Task: estimate the r²SCAN result for the recoil ejection of Hf from the surface of reconstructed, initially unterminated m-HfO2(001) with S substituting for O (0.9 per nm²) (Hf given momentum along the outward surface normal, 5 Hf-O and 1 Hf-S bonds to the rest of the surface, Δz = 0.88 Å below the highest atom, 1.06 nm² cell, 0 K).
Answer: pre-kick mean Hf-O bond length to the surface 2.10 angstrom, pre-recoil Hf–S bond distance between the kicked species and the surface 2.84 angstrom, QTAIM charge of the kicked Hf atom prior to the kick 2.56 e, mean Bader charge on the bonded O neighbors before the kick -1.28 e and mean Bader charge on the bonded S neighbors before the kick -1.22 e